Simulation summary

- Zn2TeSe (I-42d): r²SCAN+rVV10 dNN(Zn–Se) 2.46 angstrom, dNN(Zn–Te) 2.62 angstrom
- Gd2Mo4O15 (P-1): r2SCAN dNN(Mo–O) 1.72 angstrom, dNN(Gd–O) 2.29 angstrom
- In3AsSe6 (P-1): r²SCAN+rVV10 dNN(As–Se) 2.41 angstrom, dNN(In–Se) 2.56 angstrom
- Sr₃Ta₄O₁₂ (Im3̄): r2SCAN dNN(Ta–O) 2.00 angstrom, dNN(Sr–O) 2.76 angstrom
- Y₁₄ScIn (P4/mmm): r2SCAN dNN(Y–Sc) 3.50 angstrom, dNN(Y–In) 3.51 angstrom, dNN(Y–Y) 3.51 angstrom
- α-gadolinium molybdate: r2SCAN dNN(Mo–O) 1.74 angstrom, dNN(Gd–O) 2.35 angstrom
- Ca4TiN4 (P-1): r2SCAN dNN(Ti–N) 1.93 angstrom, dNN(Ca–N) 2.38 angstrom
- stillwellite-type LaSiBO₅ (P3₁): r2SCAN dNN(B–O) 1.44 angstrom, dNN(Si–O) 1.60 angstrom, dNN(La–O) 2.41 angstrom
- BaRhB (P4/nmm): r²SCAN+rVV10 dNN(Rh–B) 2.12 angstrom, dNN(Ba–Rh) 3.37 angstrom
- Bi₂CoMnO₆ (C2/c): r²SCAN+U dNN(Mn–O) 1.90 angstrom, dNN(Co–O) 2.08 angstrom, dNN(Bi–O) 2.23 angstrom
- Zr₁₃S₂₄ (P1̄): r2SCAN dNN(Zr–S) 2.52 angstrom
- Sc₄SbTe₃ (I4/mmm): r²SCAN+rVV10 dNN(Sc–Sb) 2.84 angstrom, dNN(Sc–Te) 2.93 angstrom
- Y₄C₇ (P2₁/c): r2SCAN dNN(C–C) 1.30 angstrom, dNN(Y–C) 2.40 angstrom
- C₇H₇CeN₂O₈ (P1̄): r²SCAN+rVV10 dNN(O–H) 0.98 angstrom, dNN(C–H) 1.08 angstrom, dNN(C–O) 1.24 angstrom, dNN(C–N) 1.33 angstrom, dNN(Ce–O) 2.46 angstrom
- Ba₂LaCu₂CoO₇ (Pmmm): r2SCAN dNN(Co–O) 1.76 angstrom, dNN(Cu–O) 1.96 angstrom, dNN(La–O) 2.52 angstrom, dNN(Ba–O) 2.80 angstrom
- RhSbS (P2₁3): r2SCAN dNN(Rh–S) 2.47 angstrom, dNN(Sb–S) 2.50 angstrom
- Hf₃BN₂ (Immm): r2SCAN dNN(Hf–B) 2.30 angstrom, dNN(Hf–N) 2.30 angstrom
- iron tetraboride (Pnnm): r2SCAN dNN(B–B) 1.70 angstrom, dNN(Fe–B) 1.99 angstrom
- YbFe₂Ge₂ (I4/mmm): r2SCAN dNN(Fe–Ge) 2.45 angstrom, dNN(Yb–Ge) 3.02 angstrom
- C4H6Ag2Mo4N6O13 (P-1): r²SCAN+rVV10 dNN(N–H) 1.04 angstrom, dNN(C–H) 1.07 angstrom, dNN(C–N) 1.32 angstrom, dNN(O–H) 1.64 angstrom, dNN(Mo–O) 1.70 angstrom, dNN(Ag–N) 2.13 angstrom
- PtSn₂Bi₂Se₂ (C2/m): r²SCAN+rVV10 dNN(Pt–Sn) 2.67 angstrom, dNN(Sn–Se) 2.73 angstrom, dNN(Pt–Bi) 2.75 angstrom
- FeO₃ (C2/m): r²SCAN+U+rVV10 dNN(O–O) 1.20 angstrom, dNN(Fe–O) 1.79 angstrom
- germanium(IV) selenide (Fdd2): r²SCAN+rVV10 dNN(Ge–Se) 2.36 angstrom
- AgBiFe₂O₆(O₂) (P1): r2SCAN dNN(O–O) 1.30 angstrom, dNN(Fe–O) 1.74 angstrom, dNN(Bi–O) 2.14 angstrom, dNN(Ag–O) 2.27 angstrom
- B20 PdGa: r2SCAN dNN(Pd–Ga) 2.54 angstrom
- Ta₂S (P4/nmm): r²SCAN+rVV10 dNN(Ta–S) 2.53 angstrom
- CaCo4(TeO3)4Cl2 (C2/c): r²SCAN+U+rVV10 dNN(Te–O) 1.87 angstrom, dNN(Co–O) 1.99 angstrom, dNN(Ca–O) 2.31 angstrom, dNN(Co–Cl) 2.47 angstrom
- Y2Mn2O7 (Fd-3m): r²SCAN+U dNN(Mn–O) 1.92 angstrom, dNN(Y–O) 2.15 angstrom
- CaPtP (Pmc2₁): r2SCAN dNN(Pt–P) 2.28 angstrom, dNN(Ca–P) 2.98 angstrom
- Th2Pd2In (P4/mbm): r2SCAN dNN(Pd–Pd) 2.86 angstrom, dNN(Th–Pd) 2.92 angstrom, dNN(Pd–In) 3.10 angstrom
- Sc4AsS3 (I4/mmm): r2SCAN dNN(Sc–S) 2.63 angstrom, dNN(Sc–As) 2.64 angstrom
- CeSnOSe₂ (P4/nmm): r²SCAN+rVV10 dNN(Ce–O) 2.35 angstrom, dNN(Sn–Se) 2.68 angstrom